Computed values

1. tetragonal BiRh4Sr2Sb3 in #115: DFT (r2SCAN) E_f -0.70 eV atom⁻¹
2. tetragonal Al5NiMnZr in #107: DFT (r2SCAN) E_f -0.47 eV atom⁻¹
3. tetragonal IrLaCaSr2 in #123: DFT (r2SCAN) E_f -0.24 eV atom⁻¹
4. trigonal Os2BiK3O9 in #164: DFT (r2SCAN) E_f -1.42 eV atom⁻¹